Compound, Space group, Case, Theory, Result
InBPAs, "Pmm2, No. 25", -, LDA, density of states within about 0.4 eV of the Fermi level 0.131 states/eV per atom; energy relative to the Pm order -2.344 meV/atom
Au₂Pd₂SnSb, "Pmm2, No. 25", cell parameters taken from Au₂In₂SnSb, r2SCAN, density of states within about 0.4 eV of the Fermi level 0.485 states/eV per atom